First-principles data

## Ti2NbIn in Fm-3m, (110) surface, 6.9 Å film
r²SCAN+rVV10 results
density of states N(E) averaged over approximately EF ± 0.2 eV: 1.384 states/eV per atom

## Mn2ZnC in P63/mmc, (10-10) surface, 4.9 Å film
DFT-r2SCAN results
average distance from each atom to its closest neighbor: 2.094 Å
vertical distance between the film's topmost and bottommost nuclei: 5.756 Å
minimum interatomic distance: 1.943 Å

## CaZrIr2 in P4/mmm, (110) surface, 6.8 Å film
DFT-r2SCAN results
surface energy σ: 1.67 J/m2

## Sr2Ag2ZrS5 in C2/m
HISS results
calculated smallest direct gap: 1.883 eV
harmonic mean of the directional hole effective masses: 0.550 m_e

## Mo2Te2SeS, sheet
DFT-HSE06 results
remark: doubtful
ionization energy: 5.53 eV

## Mg₂Cd₃Se₂Te₃(100) in Imm2, thickness t = 8.9 Å
SevenNet-0 (machine-learned potential) results
remark: doubtful: the cells may differ in a second way, such as a distortion that only some of them made, so their differences needn't come from the stated change
surface energy σ: 0.24 J/m2

## MgCd₄Se₂Te₃ in R3m
DFT-HSE06 results
calculated smallest direct gap: 1.191 eV

## CsK₅S₆ in Amm2
DFT-PBEsol results
calculated band-gap energy: 1.46 eV